Task: estimate the DFT-r2SCAN result for Hg$_{6}$S$_{2}$SeTe$_{3}$ in C2/m (remark: doubtful).
Answer: formation energy from the elements -0.03 eV/atom